First-principles data

NaBO₂ (space group #167) | DFT (r2SCAN) | mass per unit volume 2.54 g cm⁻³ | E_hull (compound itself excluded from the hull) -27 meV/atom | crystal binding energy relative to isolated atoms 5.67 eV/atom [observed: density = 2.464 g/cm³ (hexagonal)]
Ruddlesden-Popper Ba2ZrO4 (space group I4/mmm), (001) surface | DFT (r2SCAN) | IP 3.90 eV
ε-Ti2N (space group P42/mnm) | r2SCAN, from the Fermi surface | average plasma frequency 3.94 eV
double perovskite UZnSr₂O₆ | DFT (r2SCAN) | total magnetic moment per atom 0.00 μB per atom
NaReF6 (space group P42/mcm) | DFT (r2SCAN) | formation energy from the elements -2.58 eV/atom
CoLaN₃ (space group #14) | hybrid DFT (HSE06) | calculated smallest direct gap 0.96 eV
chalcopyrite SnCdSb₂ | DFT (r2SCAN) | bulk modulus K 43 GPa
AlZn₂Hf (space group #123) | DFT (r2SCAN) | shear modulus of elasticity 80 GPa | elastic modulus (E) 195 GPa
L10 GaMn (space group #123) | r2SCAN, from the Fermi surface | average plasma frequency 3.67 eV
CuZn2InSe4 (space group I-42m), temperature: 600, bands: hse06, carriers: holes, doping: 19 | r2SCAN's bands fitted to HSE06's (with spin-orbit coupling) | band-gap energy of the bands employed, from HSE06 with spin-orbit coupling (SOC) 1.37 eV
ε-TaN (space group #189) | the Boltzmann equation for a metal (on r2SCAN's electron-phonon coupling, with PBEsol's spin-orbit correction) | electron MFP at 300 K (r²SCAN, incl. SOC correction if any) 32.1 nm | phonon-limited electrical resistivity at 300 K 12.14 μΩ·cm | ρ(300 K) for 8 nm × 8 nm wire (r2SCAN, SOC-corrected where applicable) 31.3 μΩ·cm | electron Drude lifetime τD at T = 300 K from r2SCAN, with spin–orbit correction if any 39.4 fs | resistivity anisotropy ρ_max/ρ_min (r2SCAN, with any spin-orbit correction) 1.03 | r2SCAN electron-phonon resistivity at 300 K in the lowest-resistivity direction, including any SOC correction 12.05 μΩ·cm [observed: resistivity = 128 μΩ cm (ε)]
FeCuO₃ (space group #148) | r2SCAN+U | formation energy from the elements -1.10 eV/atom
spinel In₂MgO₄ | r2SCAN+rVV10 | mean atomic volume 12.7 A^3/atom
MgHfO3 (space group R3c) | harmonic phonons in HSE06 (as a correction to r2SCAN's) | HSE06 mean phonon frequency ⟨ω⟩ 367 cm^-1 | harmonic ZPVE at the HSE06 level 68.3 meV/atom | HSE06-calculated lowest vibrational frequency among modes that double the unit cell (negative for an unstable mode) 97 cm^-1 | highest HSE06 phonon frequency 767 cm^-1 | per-axis RMS thermal displacement of O atoms at 0 K from HSE06 0.0525 Å | ⟨F⟩_O (HSE06) 214 N/m
Sb2SiO5 (space group C2/c) | Boltzmann equation in the hybrid HSE06 | coherence fraction κC/κL at 300 K (HSE06, BTE) 12.84 % | lattice thermal conductivity anisotropy ratio κ_max/κ_min at 300 K (BTE, HSE06) 2.21 | κL along the lowest-κ direction at 300 K (HSE06, BTE) 2.14 W m⁻¹ K⁻¹ | average phonon broadening relative to mode frequency at 300 K from the BTE with the HSE06 hybrid functional 2.48 % | κl,avg (HSE06, T = 300 K) 3.05 W m⁻¹ K⁻¹
Ra4Hf3TiO12 (space group P4/mmm) | G0W0@r2SCAN, with spin-orbit coupling where it matters, at 300 K | G0W0 hole density-of-states effective mass 2.06 m₀